| Crystal | Case | Theory | Remark | Result |
|---|---|---|---|---|
| polar orthorhombic (Pca21) ZrO2 with Ba on 3.12% of the cation sites and compensating vacancies on 1.56% of the O sites | (111) film at 0% biaxial strain, one quasi-random Zr31BaO63 cell, uniform polarization reversal with the polar and spacer layers swapping roles | r2SCAN+rVV10 | - | volume per cation site (at the transition state) 34.35 Å³; calculated band gap (at the transition state) 4.27 eV |
| La,Al-codoped polar orthorhombic (Pca2_1) Hf₀.₅Zr₀.₅O₂ with La on 6.25% and Al on 6.25% of the cation sites and compensating vacancies on 3.12% of the O sites | stress-free, one quasi-random Hf14Zr14La2Al2O62 cell, lowest unconstrained path found for polarization reversal in 32 formula units | r2SCAN+rVV10 | the polar phase is strongly distorted | volume per cation site (at the transition state) 33.99 Å³; calculated band gap (at the transition state) 4.07 eV |
| strontium-doped HfO₂ in the polar Pca2_1 phase, Sr on 6.25% of cation sites with compensating V_O on 3.12% of O sites | (001) film at -2% biaxial strain, one quasi-random Hf30Sr2O62 cell | r2SCAN+rVV10 | - | volume per cation site 32.73 Å³; mean polar displacement of the anions from their fluorite sites 0.295 Å; mean in-plane stress (positive if tensile) -9.1 GPa |
| wurtzite ZnO with Mg on 16.7% of the cation sites | (0001) film at 0% biaxial strain, one quasi-random Zn40Mg8O48 cell, lowest unconstrained path found for polarization reversal in 48 formula units | r2SCAN+rVV10 | - | volume per cation site (at the transition state) 23.82 Å³; c/a ratio (at the transition state) 1.630; calculated band gap (at the transition state) 1.62 eV |
| dysprosium-doped ZrO₂ in the polar Pca2_1 phase, Dy on 6.25% of cation sites with compensating V_O on 1.56% of O sites | stress-free, one quasi-random Zr30Dy2O63 cell | r2SCAN+rVV10 | - | volume per cation site 34.28 Å³; mean polar displacement of the anions from their fluorite sites 0.270 Å |
| wurtzite-type AlN with indium substituted on 33.3% of the cation sites | (0001) film at -2% biaxial strain, one quasi-random Al32In16N48 cell, lowest unconstrained path found for polarization reversal in 48 formula units | r2SCAN+rVV10 | - | volume per cation site (at the transition state) 23.75 Å³; c/a ratio (at the transition state) 1.711; calculated band gap (at the transition state) 2.19 eV |
| wurtzite Al0.75Sc0.25N with Zn on 12.5% of the cation sites and compensating vacancies on 4.17% of the N sites | stress-free, one quasi-random Al30Sc12Zn6N46 cell | r2SCAN+rVV10 | - | volume per cation site 22.96 Å³; c/a ratio 1.535; mean internal parameter u 0.4038 |
| rock salt ZnO with Cd on 25% of the cation sites | stress-free, one quasi-random Zn36Cd12O48 cell | r2SCAN+rVV10 | - | volume per cation site 20.95 Å³ |
| NaCl-type ZnO with Cd substituting 33.3% of the cations | stress-free, one quasi-random Zn32Cd16O48 cell | r2SCAN+rVV10 | - | volume per cation site 21.55 Å³ |
| noncentrosymmetric orthorhombic Pca2₁ polymorph of HfO₂ | (001) film at -1% biaxial strain | r2SCAN+rVV10 | - | volume per cation site 32.65 Å³; mean polar displacement of the anions from their fluorite sites 0.294 Å; mean in-plane stress (positive if tensile) -5.1 GPa |
| wurtzite-structure GaN containing 25 at.% calcium and 12.5 at.% tantalum relative to total cations | stress-free, one quasi-random Ga30Ca12Ta6N48 cell, lowest unconstrained path found for polarization reversal in 48 formula units | r2SCAN+rVV10 | - | volume per cation site (at the transition state) 26.62 Å³; c/a ratio (at the transition state) 1.622; calculated band gap (at the transition state) 1.46 eV |
| rs-ZnO with 8.33 cation% Li and 8.33 cation% Ga | stress-free, one quasi-random Zn40Li4Ga4O48 cell | r2SCAN+rVV10 | - | volume per cation site 18.99 Å³ |
| HfO₂, tetragonal, S.G. P42/nmc, 12.5% of cation sites occupied by Ce | stress-free, one quasi-random Hf28Ce4O64 cell | r2SCAN+rVV10 | the tetragonal cell is distorted, and is tetragonal only on average | volume per cation site 34.00 Å³ |
| monoclinic ZrO₂, space group P21/c, with Si substituted on 6.25% of the cation sublattice | clamped to the polar phase's (111) plane at +2% biaxial strain, in its own lowest orientation, one quasi-random Zr30Si2O64 cell | r2SCAN+rVV10 | - | volume per cation site 33.97 Å³; mean in-plane stress (positive if tensile) -0.6 GPa |
| t-phase HfO₂ (P42/nmc) with 12.5% Al (cation-site basis) and 3.12% compensating O vacancies (O-site basis) | clamped to the polar phase's (001) plane at -2% biaxial strain, in its own lowest orientation, one quasi-random Hf28Al4O62 cell | r2SCAN+rVV10 | the tetragonal cell is distorted, and is tetragonal only on average | volume per cation site 32.71 Å³; mean in-plane stress (positive if tensile) -2.3 GPa |
| Cd-substituted ZnO in the layered hexagonal phase, kept flat, with Cd at 50% cation-site occupancy | stress-free, one quasi-random Zn24Cd24O48 cell | r2SCAN+rVV10 | - | volume per cation site 26.22 Å³; c/a ratio 1.276 |
| B-substituted GaN in the layered hexagonal phase, kept flat, with B at 8.33% cation-site occupancy | clamped to the wurtzite phase's (0001) plane at -2% biaxial strain, one quasi-random Ga44B4N48 cell | r2SCAN+rVV10 | - | volume per cation site 22.98 Å³; c/a ratio 1.847; mean in-plane stress (positive if tensile) -16.9 GPa |
| Gd,Ce-codoped polar orthorhombic (Pca2_1) Hf₀.₅Zr₀.₅O₂ with Gd on 6.25% and Ce on 3.12% of the cation sites and compensating vacancies on 1.56% of the O sites | stress-free, one quasi-random Zr15Hf14Gd2CeO63 cell, uniform polarization reversal through the tetragonal structure | r2SCAN+rVV10 | 4f levels left out | volume per cation site (at the transition state) 34.15 Å³; calculated band gap (at the transition state) 2.47 eV |
| wurtzite Al0.75Sc0.25N with Ca on 8.33% of the cation sites and Zr on 8.33% of the cation sites | stress-free, one quasi-random Al28Sc12Zr4Ca4N48 cell | r2SCAN+rVV10 | - | volume per cation site 24.22 Å³; c/a ratio 1.506; mean internal parameter u 0.4003 |
| Sc-substituted GaN in the layered hexagonal phase, kept flat, with Sc at 8.33% cation-site occupancy | stress-free, one quasi-random Ga44Sc4N48 cell | r2SCAN+rVV10 | - | volume per cation site 22.47 Å³; c/a ratio 1.394 |
| wurtzite-structure AlN containing 16.7 at.% magnesium and 16.7 at.% hafnium relative to total cations | stress-free, one quasi-random Al32Mg8Hf8N48 cell | r2SCAN+rVV10 | - | volume per cation site 22.82 Å³; c/a ratio 1.555; mean internal parameter u 0.3898 |
| antipolar orthorhombic (Pbca) HfO2 with Y on 6.25% of the cation sites, compensating vacancies on 1.56% of the O sites and uncompensated vacancies on 3.12% of the O sites | stress-free, one quasi-random Hf30Y2O61 cell | r2SCAN+rVV10 | - | volume per cation site 33.17 Å³ |
| NaCl-type Al₀.₇₅Sc₀.₂₅N with Lu substituting 12.5% of the cations | stress-free, one quasi-random Al30Sc12Lu6N48 cell | r2SCAN+rVV10 | - | volume per cation site 19.54 Å³ |
| tetragonal (P42/nmc) HfO2 with La on 12.5% of the cation sites and compensating vacancies on 3.12% of the O sites | clamped to the polar phase's (111) plane at +2% biaxial strain, in its own lowest orientation, one quasi-random Hf28La4O62 cell | r2SCAN+rVV10 | the tetragonal cell is distorted, and is tetragonal only on average | volume per cation site 34.81 Å³; mean in-plane stress (positive if tensile) 2.6 GPa |
| antipolar orthorhombic (Pbca) HfO2 with Te on 3.12% of the cation sites | stress-free, one quasi-random Hf31TeO64 cell | r2SCAN+rVV10 | - | volume per cation site 33.06 Å³ |
| o-Hf₀.₅Zr₀.₅O₂ (Pca2₁, polar) with 1.56% of O sites vacant and uncompensated | stress-free, one quasi-random Hf16Zr16O63 cell, uniform polarization reversal through the tetragonal structure | r2SCAN+rVV10 | - | volume per cation site (at the transition state) 33.50 Å³; calculated band gap (at the transition state) 1.65 eV |
| wurtzite GaN with Mg on 25% of the cation sites and Zr on 25% of the cation sites | stress-free, one quasi-random Ga24Mg12Zr12N48 cell, lowest unconstrained path found for polarization reversal in 48 formula units | r2SCAN+rVV10 | - | volume per cation site (at the transition state) 25.31 Å³; c/a ratio (at the transition state) 1.502; calculated band gap (at the transition state) 1.97 eV |
| P42/nmc tetragonal ZrO₂ containing 3.12% yttrium and 3.12% vanadium on the metal sites | stress-free, one quasi-random Zr30YVO64 cell | r2SCAN+rVV10 | - | volume per cation site 33.67 Å³ |
| layered hexagonal (held flat) Al0.83Sc0.17N with compensating vacancies on 4.17% of the cation sites and compensating vacancies on 4.17% of the N sites | stress-free, one quasi-random Al38Sc8N46 cell | r2SCAN+rVV10 | - | volume per cation site 20.69 Å³; c/a ratio 1.255 |
| La,Ge-codoped polar orthorhombic (Pca2_1) ZrO₂ with La on 6.25% and Ge on 3.12% of the cation sites and compensating vacancies on 1.56% of the O sites | stress-free, one quasi-random Zr29La2GeO63 cell, uniform polarization reversal through the tetragonal structure | r2SCAN+rVV10 | - | volume per cation site (at the transition state) 34.56 Å³; calculated band gap (at the transition state) 4.15 eV |
| Hf₀.₅Zr₀.₅O₂, tetragonal, S.G. P42/nmc, 6.25% of cation sites occupied by Ce | clamped to the polar phase's (001) plane at 0% biaxial strain, in its own lowest orientation, one quasi-random Hf15Zr15Ce2O64 cell | r2SCAN+rVV10 | - | volume per cation site 33.95 Å³; mean in-plane stress (positive if tensile) 1.1 GPa |
| w-Al₀.₇₅Sc₀.₂₅N with Zn at 18.8% of the metal sites and charge-balancing vacancies at 6.25% of the N sites | stress-free, one quasi-random Al27Sc12Zn9N45 cell, uniform polarization reversal through the layered hexagonal structure | r2SCAN+rVV10 | - | volume per cation site (at the transition state) 22.32 Å³; c/a ratio (at the transition state) 1.325; calculated band gap (at the transition state) 0.98 eV |